Ca2Au3Ga (Cm) by DFT (r2SCAN) -> states at the Fermi level 0.52 per eV per atom